First-principles data

Q: What does r²SCAN + Landauer transport give for the Mn-doped Σ5 (001) twist grain boundary of fcc Ir (substitutional at Ir site, 1.35 solute atoms/nm²) (remark: this method missed its lab check on pure metals' clean boundaries; what a magnetic solute adds depends strongly on the functional; may not be converged)?
A: The specific resistance, ↑ spin channel only is 1.31 fΩ m² and the AR_↓ is 1.38 fΩ m².

Q: What does PBEsol + Landauer transport give for manganese at a Σ7 (321)[-111] symmetrical tilt grain boundary in body-centered cubic molybdenum (substitutional at Mo site, 5.38 solute atoms/nm²) (remark: the same calculation in r2SCAN missed its lab check on pure metals' clean boundaries; the solute changed the boundary's structure; the functionals differ widely on the added resistance; what a magnetic solute adds depends strongly on the functional; the functionals differ on the solute's moment; may not be converged)?
A: The specific resistance, ↑ spin channel only is 1.78 fΩ m² and the AR_↓ is 1.51 fΩ m².

Q: What does PBEsol + Landauer transport give for substitutional Mn on the Al sublattice at the Σ11 (113)[1-10] symmetric tilt boundary in L12 Al3Sc (solute concentration per unit boundary area: 0.9 nm⁻²) (remark: the same calculation in r2SCAN missed its lab check on pure metals' clean boundaries; what a magnetic solute adds depends strongly on the functional; may not be converged)?
A: The specific resistance, ↑ spin channel only is 3.20 fΩ m² and the AR_↓ is 3.41 fΩ m².

Q: What does LDA + Landauer transport give for the Mn-doped Σ7 (321)[-111] symmetric tilt grain boundary of fcc Cu (substitutional at Cu site, 4.18 solute atoms/nm²) (remark: the same calculation in r2SCAN missed its lab check on pure metals' clean boundaries; the solute changed the boundary's structure; the functionals differ widely on the added resistance; what a magnetic solute adds depends strongly on the functional; may not be converged)?
A: The specific resistance, ↑ spin channel only is 0.383 fΩ m² and the AR_↓ is 0.731 fΩ m².